First-principles data

monoclinic-phase HfO2 (-111), bare prior to replacing O with 2 Cl (3.1 per square nanometre), recoil ejection of Hf from the surface, Hf launched straight out along the surface normal, 5×Hf-O + 1×Hf-Cl bonds, 2.63 Å under the highest atom, A = 1.31 nm², T = 0 K | r²SCAN (remark: on a coarse k-mesh that may miss the band edges) | theoretical band gap of the slab (before the kick) 3.95 eV
alpha-Al2O3, (V_O–V_O) defect complex, spin-polarized, total moment 0 μB at charge state +2 and 1 μB at charge state +1 | DD-r²SCAN (remark: such values missed their lab check) | vertical emission energy if radiative (electron capture at charge +2) 4.14 eV | vertical photoionization energy (electron release from charge +1) 6.50 eV | vertical emission energy if radiative (hole capture at charge +1) 3.65 eV | vertical photoionization energy (hole release from charge +2) 6.01 eV
α-cristobalite SiO2(101) with 4.9 single silanols per nm², band of the O-H stretch of OH bonded to Si (one mode per cell) at the reacting site before the step O-SiMe3* + MgCp2 → O-Mg(C5H5)* + Si(C5H5)Me3 (earlier: SiMe3(NMe2) binds at O-H and loses NMe2 as HNMe2), 1.6 nm² cell | PBEsol (remark: such values missed their lab check in r2SCAN+rVV10) | harmonic wavenumber 3651 cm-1
the gas-phase abstraction MoO2Cl2 + GeH3 → MoO2Cl + GeH3Cl | PBE0-D3(BJ)//ωB97X-D3(BJ) (remark: the same calculation in ωB97M-V missed its lab check on transition metals' reaction enthalpies) | reaction enthalpy at 298 K 6.7 kJ/mol
In2O3(111) (bixbyite, Ia-3, fluorinated surface, 3.4 F/nm²), ligand transfer F* + GaCl3 → Cl* + GaFCl2, which hands Cl to a top In atom (originally bonded to 3 O and 3 F), surface area of 1.78 nm² per cell | HSE06-D3(BJ)//r²SCAN+rVV10 (remark: not checked against measurements) | reaction energy (from the separated reactants to the separated products) -0.15 eV | reaction energy (from the separated reactants to the adsorbed products, before desorption) -2.51 eV | desorption energy of the gaseous product 2.36 eV
monoclinic ZrO2 (P21/c), As on O's site, threefold O site, charge +5, As relaxed off the site, like an interstitial beside a vacancy, no free-carrier scattering, 1e20 defects/cm³ | r²SCAN + T-matrix and Boltzmann transport (remark: this method missed its lab check on dopants that give free carriers; the host's anharmonic force constants fit less well than usual) | mean phonon-defect scattering rate from the mass change alone (1.5 THz) 0.38 ns⁻¹ | mean phonon-defect scattering rate from the mass change alone (2 THz) 2.2 ns⁻¹ | mean phonon-defect scattering rate from the mass change alone (3 THz) 46 ns⁻¹ | mean phonon-defect scattering rate from the mass change alone (4 THz) 34 ns⁻¹ | mean phonon-defect scattering rate from the mass change alone (6 THz) 40 ns⁻¹ | mean phonon-defect scattering rate from the mass change alone (8 THz) 28 ns⁻¹
MoCp(CO)2(NO) adsorbed on Mo(110) precovered with 4.6 O per nm², in-plane cell area 1.75 nm² | rev-vdW-DF2 | net Bader charge on the adsorbate -2.72 e | work function change on adsorption -0.52 eV | highest harmonic wavenumber of the adsorbate 3159 cm-1
non-crystalline Ga2O3, O atom (bonded to 3 Ga; 3.80 Å from the defect) at interstitial H (charge +1; as a hydroxyl; nearest metals Ga at 2.4 Å, Ga at 2.5 Å, Ga at 2.8 Å, Ga at 3.0 Å and Ga at 3.1 Å) | r²SCAN (remark: not checked against measurements; a learned potential made the glass; includes a lasting rearrangement of the glass; without the cell's charged background, about 0.2 eV higher per unit of positive charge; with the core hole its sign may differ) | initial-state O 1s binding-energy shift (relative to its element's mean in the defect-free film) 0.18 eV | initial-state O 1s binding-energy shift (relative to the same atom without the defect) 0.14 eV
Si(110) with adsorbed H covering the rest of the surface, band of the Si-H stretch of SiH bonded to three Si (2 modes per cell) beside the reacting site before the step Si2H6(g) → SiH3* + SiH3* (at two bonded surface atoms (bare Ge and bare Ge)), in-plane cell area of 1.3 nm² | rev-vdW-DF2 | mean length of the stretching bonds 1.509 Å
wurtzite Al0.67Sc0.33N with As on 8.33% of the anion sites, stress-free, one quasi-random Al32Sc16N44As4 cell | r²SCAN (remark: the same calculation in r2SCAN+rVV10 missed its lab check) | electromechanical coupling kt² 7.8 %
reaction Ir(Me-amd)(CO)2* → Ir(Me-amd)(CO)* + CO* on Ir(111) precovered with 7.4 Si per nm², 1.61 nm² cell, Me-amd: N,N'-dimethylacetamidinate | rev-vdW-DF2 (remark: the barrier may be far too high, as the path may not begin at the reactant's lowest pose) | Ir-C distance in the transition state (breaking bond) 2.41 Å | magnitude of the transition state's imaginary frequency (rigid slab) 103 cm-1 | net Bader charge on the adsorbate in the transition state -0.97 e | zero-point correction to the forward barrier -0.07 eV
Pt (Fm-3m), arsenic on a platinum site at a coherent twin boundary (CTB) on (111) | r²SCAN (remark: this method missed its lab check) | change in the fault energy per 1% of sites (estimated for a dilute random solution) -6.1 mJ/m²